Simulation summary

Si(110) surface with its remaining dangling bonds terminated by H, reaction AsH3(g) → AsH2* + H* (dissociative adsorption) at two bonded surface atoms (bare Si and bare Si), 1.25 nm² supercell
functional: r2SCAN+rVV10
zero-point correction to Ea from the adsorbed state: -0.10 eV
ZPE correction to the transition state energy, referenced to the separated reactants: -0.02 eV
ZPE correction to the adsorption energy of the unreacted adsorbed state: 0.08 eV
zero-point vibrational energy (ZPVE) correction to the reaction energy of the product relative to the separated reactants: 0.07 eV

α-cristobalite SiO2(101) with a single-silanol density of 4.9 nm⁻², reaction O-AlBr2* + H → O-AlBr* + HBr (ligand's removal by a hydrogen atom; following O-H* + AlBr3 → O-AlBr2* + HBr; the grafted Al is bonded to one O and one OH of the surface), cell area 1.63 nm²
functional: r2SCAN+rVV10
ΔE_ZPE for the forward barrier from the adsorbed state: 0.08 eV
ZPE correction to the TS energy (relative to separated reactants): 0.12 eV
zero-point energy correction to the reaction energy (separated reactants to separated products): 0.12 eV

otherwise H-covered Si(110), reaction Br* + H* → HBr(g) (recombinative desorption) at two bonded surface atoms (Ge-Br and Ge-H), 1.25 nm² cell
functional: r2SCAN+rVV10
ZPE correction to the barrier: -0.07 eV
zero-point vibrational energy (ZPVE) correction to the reaction energy for forming the separated products: -0.08 eV

Ge(100)-(2×1), with one H on each dimer atom, etch step (*Ge)2(*GeH)GeH + HF(g) → (*Ge)2(*GeH)GeF + H2(g) (HF replacing H), 1.28 nm² cell
functional: r2SCAN+rVV10
ZPE(TS) − ZPE(adsorbed reactant): -0.09 eV
zero-point energy correction to the TS energy with respect to the isolated reactants: -0.05 eV
zero-point energy correction to the adsorption energy prior to reaction: 0.04 eV
zero-point energy correction to the reaction energy from separated reactants to separated products: -0.12 eV